Computed values

clean Si(111)-(2×2) adatom–rest-atom surface, surface Si atom (bonded to 3 Si, and to C of the adsorbate; 1.3 Å below the adsorbate-free surface's top heavy atom) beside reacted CO (inserted into a surface Si-Si bond), coverage 0.65 per nm² by r2SCAN ΔSCF on r2SCAN+rVV10 geometries (remark: the real surface's full reconstruction is left out; other products may be lower) => BE(Si 2p3/2) relative to E_vac of the surface prior to adsorption (single-line experimental calibration) 104.20 eV, Si 2p3/2 relative binding energy (substrate line set to zero) 0.13 eV, Si 2p3/2 initial-state shift vs. the substrate line 0.11 eV, final-state term of ΔEB(Si 2p3/2) relative to the substrate peak 0.02 eV
α-cristobalite-type SiO2(101) with a surface fluorine concentration of 4.9 × 10¹⁸ atoms m⁻², Si atom (bonded to 2 N and 2 C) of intact adsorbed SiMe2(NMe2)2, coverage 0.61 per nm² by HSE06 ΔSCF on r2SCAN+rVV10 geometries (remark: its lab check passed, but had no case like this) => BE(Si 2p3/2) relative to E_vac of the surface prior to adsorption (single-line experimental calibration) 107.39 eV, Si 2p3/2 relative binding energy (substrate line set to zero) -2.45 eV
p(2×2) asymmetric-dimer phase of clean Si0.5Ge0.5(100), surface Si atom (bonded to Si and 2 Ge, and to O of the adsorbate; 4.2 Å below the adsorbate-free surface's top heavy atom) beside reacted RuO4 (split into ORu (on Ge and Si), 2 × O (on Ge and Si) and O (on Si)), coverage 0.82 per nm² by HSE06 ΔSCF on r2SCAN+rVV10 geometries (remark: its lab check passed, but had no case like this; one random arrangement of the alloy; other products may be lower) => BE(Si 2p3/2) relative to E_vac of the surface prior to adsorption (single-line experimental calibration) 105.05 eV, Si 2p3/2 relative binding energy (substrate line set to zero) 0.83 eV
ZrO2(-111) (monoclinic, clean surface), Si atom (bonded to H and 3 C) of intact adsorbed SiHMe3, coverage 0.75 per nm² by PBEsol ΔSCF on r2SCAN+rVV10 geometries (remark: its lab check passed, but had no case like this; at best metastable, as a reacted form is lower) => BE(Si 2p3/2) relative to E_vac of the surface prior to adsorption (single-line experimental calibration) 105.85 eV
hydroxyl-covered wurtzite-type ZnO(0001) bearing 5.6 bridge-bonded OH groups per square nanometer, Si atom (bonded to 3 H, and to O of the surface) of intact adsorbed SiH4, coverage 0.92 per nm² by HSE06 ΔSCF on r2SCAN+rVV10 geometries (remark: its lab check passed, but had no case like this; the slab has an unscreened polarization field; the slab's own field lowers the top's lines by roughly 0.2 eV against the substrate's; at best metastable, as a reacted form is lower; a bond of the surface opens) => BE(Si 2p3/2) relative to E_vac of the surface prior to adsorption (single-line experimental calibration) 104.35 eV
bare NiSi(010), in the setting Pnma, whose b is the shortest axis, surface Si atom (bonded to 4 Ni and Si, and to Ge of the adsorbate; level with the adsorbate-free surface's top heavy atom) beside intact adsorbed GeCl4, coverage 0.89 per nm² by RPBE ΔSCF on r2SCAN+rVV10 geometries (remark: its lab check passed, but had no case like this; the thin slab distorts; the surface is metastable, as it has a lower form; partly dissociated, with a bond stretched by over 18%; at best metastable, as a reacted form is lower) => EB(Si 2p3/2) (EF = 0, calibrated to one experimental line) 99.50 eV, Si 2p3/2 relative binding energy (substrate line set to zero) -0.18 eV
clean (10-10) surface of GaN, Si atom (bonded to N and 3 C) of intact adsorbed SiMe3(NMe2), coverage 1.01 per nm² by HSE06 ΔSCF on r2SCAN+rVV10 geometries (remark: its lab check passed, but had no case like this; at best metastable, as a reacted form is lower) => BE(Si 2p3/2) relative to E_vac of the surface prior to adsorption (single-line experimental calibration) 106.20 eV
bare β-Si3N4(10-10), Si atom (bonded to 2 H and 2 Cl) of intact adsorbed SiH2Cl2, coverage 0.76 per nm² by PBEsol ΔSCF on r2SCAN+rVV10 geometries (remark: its lab check passed, but had no case like this; at best metastable, as a reacted form is lower) => BE(Si 2p3/2) relative to E_vac of the surface prior to adsorption (single-line experimental calibration) 108.24 eV, Si 2p3/2 relative binding energy (substrate line set to zero) 0.97 eV
clean C54 TiSi2(001) surface, Si atom (bonded to H, and to 2 Si and 2 Ti of the surface) of intact adsorbed SiH3, coverage 0.64 per nm² by r2SCAN ΔSCF on r2SCAN+rVV10 geometries (remark: its lab check passed, but had no case like this; the thin slab distorts; the surface is metastable, as it has a lower form) => EB(Si 2p3/2) (EF = 0, calibrated to one experimental line) 100.02 eV, Si 2p3/2 relative binding energy (substrate line set to zero) 1.04 eV, Si 2p3/2 initial-state shift vs. the substrate line 0.62 eV, final-state term of ΔEB(Si 2p3/2) relative to the substrate peak 0.42 eV
amorphous HfO2 with 6.7 F per nm², Si atom (bonded to 3 H and N; one of 3 alike) of intact adsorbed trisilylamine, coverage 0.84 per nm² by PBEsol ΔSCF on r2SCAN+rVV10 geometries (remark: its lab check passed, but had no case like this; one small patch, and a learned potential made the glass; the surface is metastable, as it has a lower form) => BE(Si 2p3/2) relative to E_vac of the surface prior to adsorption (single-line experimental calibration) 107.29 eV
clean W(110) surface, Si atom (bonded to 2 H, and to 3 W of the surface) of intact adsorbed Si2H6, coverage 0.88 per nm² by RPBE ΔSCF on r2SCAN+rVV10 geometries (remark: its lab check passed, but had no case like this; partly dissociated, with a bond stretched by over 18%; at best metastable, as a reacted form is lower) => EB(Si 2p3/2) (EF = 0, calibrated to one experimental line) 99.97 eV
hydroxylated anatase TiO2(001), with 4.7 terminal OH per nm², Si atom (bonded to 4 Cl, and to O of the surface) of intact adsorbed SiCl4, coverage 0.78 per nm² by HSE06 ΔSCF on r2SCAN+rVV10 geometries (remark: its lab check passed, but had no case like this; the real surface's full reconstruction is left out) => BE(Si 2p3/2) relative to E_vac of the surface prior to adsorption (single-line experimental calibration) 108.96 eV
clean (100) surface of MgO, Si atom (bonded to 2 H and 2 I, and to O of the surface) of intact adsorbed SiH2I2, coverage 0.71 per nm² by PBEsol ΔSCF on r2SCAN+rVV10 geometries (remark: its lab check passed, but had no case like this) => BE(Si 2p3/2) relative to E_vac of the surface prior to adsorption (single-line experimental calibration) 105.95 eV
clean Ir(111) surface, Si atom (in a molecule with no bond to the surface; bonded to N and 3 C; one of 2 alike) of intact adsorbed SiMe3(NHSiMe3), coverage 0.98 per nm² by r2SCAN ΔSCF on r2SCAN+rVV10 geometries (remark: its lab check passed, but had no case like this; at best metastable, as a reacted form is lower) => EB(Si 2p3/2) (EF = 0, calibrated to one experimental line) 99.73 eV
bare Ti(0001), Si atom (in C3H7Si; bonded to 3 C, and to 4 Ti of the surface) of reacted SiMe3Cl (split into C3H7Si (on Ti), 2 × H (on Ti) and Cl (on Ti)), coverage 0.84 per nm² by RPBE ΔSCF on r2SCAN+rVV10 geometries (remark: its lab check passed, but had no case like this; other products may be lower) => EB(Si 2p3/2) (EF = 0, calibrated to one experimental line) 100.01 eV
bare 4H-SiC(11-20), surface Si atom (bonded to 3 C, and to C of the adsorbate; 0.1 Å above the adsorbate-free surface's top heavy atom) beside reacted GaMe3 (split into C2H6Ga (on C) and CH3 (on Si)), coverage 0.93 per nm² by r2SCAN ΔSCF on r2SCAN+rVV10 geometries (remark: its lab check passed, but had no case like this; other products may be lower) => BE(Si 2p3/2) relative to E_vac of the surface prior to adsorption (single-line experimental calibration) 105.15 eV, Si 2p3/2 relative binding energy (substrate line set to zero) -0.39 eV, Si 2p3/2 initial-state shift vs. the substrate line -0.63 eV, final-state term of ΔEB(Si 2p3/2) relative to the substrate peak 0.24 eV